First-principles data

PBEsol+DMFT run on ScZrRuFe [F-43m] finished: largest lasting moment of a d shell in the paramagnet = 0.371 μB, largest instantaneous moment of a d shell = 1.718 μB, mass enhancement of the quasiparticles = 1.327
PBEsol+DMFT run on full-Heusler MnFe2Si, Pd_{Si} center, 1 in 8 finished: largest lasting moment of a d shell in the paramagnet = 2.868 μB, largest instantaneous moment of a d shell = 3.178 μB